1. magnesium metastannate (MgSnO₃) (R3m): r²SCAN D_calc 5.44 g/cm3, energy relative to competing phases 219 meV/atom, cohesion energy 4.80 eV atom⁻¹
2. PdAgBe₄ (F4̄3m): linear response in PBEsol λ 0.33
3. Nb₆Mo₂C₇ (P4₃32): r²SCAN imaginary part of the interband dielectric function averaged over 800–2500 nm 59.9, ⟨σ_abs⟩/V over the 700–1350 nm band for a small sphere in H₂O 3.9 μm² per μm³, ⟨σ_abs⟩/V over the 400–700 nm band for a small sphere in H₂O 16.3 μm² per μm³
4. In₃SbTe (I4₁md), no spin: r2SCAN+rVV10 mean atomic volume 36 Å³/atom
5. Ta3Ge2 (P4/mbm): r²SCAN D_calc 13.88 g/cm3, energy relative to competing phases 78 meV/atom, cohesion energy 6.61 eV atom⁻¹, total DOS at the Fermi energy 0.52 per eV per atom
6. ThPaTc2 (Fm-3m): r²SCAN net magnetic moment μ 0.0 μB per atom
7. Li₃LaO₃ (P6₃/mmc): HSE calculated minimum direct band gap 4.02 eV, D_calc 3.65 g/cm3, energy relative to competing phases 249 meV/atom
8. Rb₂CdO₂ (Pbcn): HSE calculated VBM–CBM gap 2.7 eV
9. NaLiHg₂ (Cmcm): r²SCAN mean atomic volume 22 Å³/atom
10. CsLiZrSe₃ (Cmcm): HSE calculated minimum direct band gap 1.81 eV
11. Li₇Ba₂Au (R3̄m): r2SCAN+rVV10 D_calc 3.08 g/cm3, cohesion energy 2.10 eV atom⁻¹, total DOS at the Fermi energy 0.54 per eV per atom
12. Os₄GeSi₃ (R3): r²SCAN ε(0) 34